r²SCAN-L run on W2Mo7Pt3 (space group Pm) finished: DOS within ~0.4 eV of E_F = 0.828 states/eV per atom
r²SCAN+SOC run on Ti2Ir2Sn (space group No. 127), V_Sn× center, 30-atom cell finished: DOS within ~0.4 eV of E_F = 0.494 states/eV per atom
DFT-PBEsol run on Li2ScMnS4 (space group No. 10), Li_Mn× center, 32-atom cell finished: DOS within ~0.4 eV of E_F = 0.158 states/eV per atom, spin polarization near the Fermi level = 34.24 %, total spin moment per cell = 10 μB, largest on-site spin moment = 3.404 μB
DFT-PBEsol run on Ru2Co5Ni3 (space group No. 156), Fe_Co center (next to 9 Co and 3 Ru), 20% Fe finished: DOS within ~0.4 eV of E_F = 1.238 states/eV per atom, spin polarization near the Fermi level = -25.67 %, largest on-site spin moment = 1.755 μB
DFT (r2SCAN) run on Heusler TiCu2Al, Re_Cu center, 12.5% Re finished: DOS within ~0.4 eV of E_F = 0.448 states/eV per atom
DFT-PBEsol run on VAu4 (space group No. 69), Vac_Au× center (next to 12 Au), 30-atom cell finished: DOS within ~0.4 eV of E_F = 0.675 states/eV per atom, spin polarization near the Fermi level = 0.32 %, total spin moment per cell = 0.226 μB, largest on-site spin moment = 1.289 μB
hybrid DFT (HSE06) run on Fe7B3 (space group No. 186), C_i× center, 40-atom cell finished: DOS within ~0.4 eV of E_F = 0.242 states/eV per atom, spin polarization near the Fermi level = -19.25 %, total spin moment per cell = 69.59 μB, largest on-site spin moment = 2.921 μB
DFT (r2SCAN) run on Y4AgSeS2 (space group No. 10), Cl_S center (site 2 of 2), 1 in 8 finished: DOS within ~0.4 eV of E_F = 0.516 states/eV per atom